Calculated properties

According to rev-vdW-DF2, hexagonal Ga2SbCl (space group P-6m2) has an electronic DOS in a window of about ±0.2 eV centered on the Fermi energy of 0.252 states/eV per atom.
At the PBEsol level, hexagonal LuGaO3 (space group P63/mmc) (uniaxial strain ∥ [1-100]: -2.4%) (remark: without LO-TO splitting) shows a highest phonon wavenumber at q = 0 (without LO–TO splitting) of 696 1/cm.
At the LDA level, cubic Ni (space group Fm-3m) (collinear AFM, moments changing sign from one (111) plane to the next) shows a maximum atom-resolved spin moment of 0.004 μB. In experiments on Ni (fcc, Fm-3m), the ordered moment is 0.6 μB (for Ni, 0 K, neutron diffraction).
At the revPBE+D3(BJ) level, trigonal AuCuSn2 (space group P-3m1) (uniaxial strain ∥ [1-100]: -1.5%) shows an E_strained − E_unstrained of 0.538 meV/atom and a stress along the uniaxial loading direction (positive for tension) of -0.663 GPa.